Relaxed structures from a DFT study of the gas-phase ligand exchange VCl4 + BH3 → VHCl3 + BH2Cl

They can include metastable forms and fragments. Learned potentials proposed many of the starting structures.

The products' complex (1 B, 4 Cl, 3 H and 1 V atoms, doublet), relaxed in ωB97X-D3(BJ):
9
pbc="F F F"
V 0.112 0.88 0.052
Cl 1.678 -1.235 0.013
Cl -1.792 1.851 0.025
Cl 0.892 1.452 1.951
Cl 1.051 1.653 -1.7
B -0.16 -1.256 -0.075
H -0.735 -2.292 -0.158
H -0.475 -0.474 -1.031
H -0.571 -0.577 0.923
